Calculated properties

GGA-PBEsol predicts that Sc8TaSbS4 (space group Amm2) (remark: doubtful: the cell and its end members may not have kept one structure) has an E$_{mix}$ (ref. Sc$_4$SbS$_2$ and Sc$_4$TaS$_2$, both Cmcm) of 0.282 meV atom⁻¹.